## α-stannous oxide (P4/nmm), substitutional Cu on the Sn site (Cu_Sn)
r2SCAN+rVV10 with HSE06 band edges results
remark: a further charge may be stable; this method missed its lab check
stable dopant charge state q (the only one): 0.00 e

## RuAl (ruthenium aluminide) (Pm-3m), sheared along [11-1] on (123), cell otherwise free to relax
r2SCAN meta-GGA results
remark: run without spin, though a magnetic state lies lower at the highest stress
elastic strain energy per atom at a shear strain of 1.4%: 0.8 meV/atom
elastic strain energy per atom at a shear strain of 3.5%: 5.2 meV/atom
elastic strain energy per atom at a shear strain of 7%: 21.2 meV/atom
elastic strain energy per atom at a shear strain of 10.5%: 48.2 meV/atom
elastic strain energy per atom at a shear strain of 14%: 86.1 meV/atom
elastic strain energy per atom at a shear strain of 17.5%: 133.6 meV/atom

## otherwise Cl-terminated Si(001)-(2×1), reaction Ge2H6(g) → Ge2H5* + H* (dissociative adsorption) at the two atoms of one dimer (bare Si and bare Si), periodic cell with a 2.36 nm² cross section
HSE06-D3(BJ)//r2SCAN+rVV10 with a ωB97M-V cluster correction results
remark: r2SCAN+rVV10 missed its lab check on barriers
activation energy Ea measured from the adsorbed state: 0.41 eV
ΔE‡ relative to separated reactants: -0.45 eV
reverse barrier height: 2.40 eV

## amorphous In-Ga-Zn oxide (In:Ga:Zn = 4:2:3), Ga atom (bonded to 5 O; 3.96 Å from the defect) at an O vacancy holding one H (charge -1; as H on metal; the missing O was bonded to 3 In; nearest metals In at 1.7 Å, In at 2.1 Å, In at 2.3 Å, Ga at 3.0 Å and Zn at 3.1 Å)
r2SCAN meta-GGA results
remark: not checked against measurements; a learned potential made the glass; it may ionize in a larger cell; metals trap two of the electrons, and in HSE06 such forms are almost never as stable as charge +1; without the cell's charged background, about 0.2 eV higher per unit of positive charge; with the core hole its sign may differ
initial-state ΔBE(Ga 1s) vs. the Ga mean in the defect-free film: 0.16 eV
initial-state gallium 1s core-electron binding energy minus that of the same atom without the defect: 0.07 eV

## gas-phase dissociation Ru(EtCp)Me(CO) → Ru(EtCp)Me + CO
PBE0-D3(BJ)//ωB97X-D3(BJ) results
remark: not checked against measurements
bond strength (BDE, 0 K): 2.09 eV

## amorphous In-Ga-Zn oxide (In:Ga:Zn = 10:1:1), In atom (bonded to 6 O; to 5 O without the defect; 3.37 Å from the defect) at an O vacancy (charge +2; the missing O was bonded to 3 In; nearest metals In at 2.3 Å, In at 2.3 Å, In at 2.5 Å, In at 3.1 Å and In at 3.2 Å)
HSE06 on r2SCAN geometries results
remark: such values missed their lab check, which had only other elements; a learned potential made the glass
¹¹⁵In quadrupolar coupling constant C_Q: 100 MHz

## AgCl (100), reaction Ag(CH3)* → Ag vacancy + Ag(CH3)(g) at a top Ag atom (originally bonded to 4 Cl), lateral cell area of 1.81 nm²
HSE06-D3(BJ)//r2SCAN+rVV10 results
remark: not checked against measurements; includes a rearrangement of the surface; the whole slab distorted, so it may not be the real surface
desorption energy of the volatile etch product: 2.29 eV

## the gas-phase ion-pair formation e⁻ + AlMe(NEtMe) → Al(NEtMe)⁺ + CH3⁻ + e⁻
B2GP-PLYP-D3(BJ)//ωB97X-D3(BJ) results
remark: not checked against measurements
Eth (thermochemical, 0 K): 9.39 eV

## fourth transition state in the aqueous cleavage of the Si-Sn bond of SiH3-SnH3 (a cluster model of SiGeSn) by F⁻, 3 further explicit waters, etchant at 1 mol/L, associative path; at this point: H transfer
ωB97M-V/SMD//B3LYP-D4 results
net atomic charge of the silicon centre from intrinsic atomic orbitals: 1.06 e
intrinsic atomic orbital (IAO) charge of the departing tin: 0.21 e

## Cu (Fm-3m), interstitial B
r2SCAN meta-GGA results
point-defect relaxation volume from a 216-site supercell calculation: 10.3 Å3
distance from the point-defect atom to the closest copper atom: 1.94 Å
Q_Bader(B), defect atom: -0.25 e

## sinoite (disilicon dinitride oxide), defect pair of a N-on-O antisite and a N-on-O antisite (N_O–N_O), +2 charge state, slightly distorted from Cs to C1 symmetry
HSE06 at r2SCAN's lattice results
d(N–N) at the defect: 1.243 Å

## InGaZnO4 in a low-density amorphous state at 5.24 g/cm³, metal with the most spin at interstitial H (charge 0; with a neutral H atom or a hole on O)
r2SCAN meta-GGA results
remark: a learned potential made the glass; the isotropic part lacks core polarization; such forms are almost never the stable ones; some sites ionize in HSE06
isotropic ⁶⁷Zn hyperfine coupling (mean over 6 sites where that is Zn): -48.0 MHz
isotropic ⁶⁷Zn hyperfine coupling (lowest of 6 sites where that is Zn): -91.0 MHz
isotropic ⁶⁷Zn hyperfine coupling (highest of 6 sites where that is Zn): -4.0 MHz
scatter (1σ) of the isotropic ⁶⁷Zn hyperfine coupling (over 6 sites where that is Zn): 34 MHz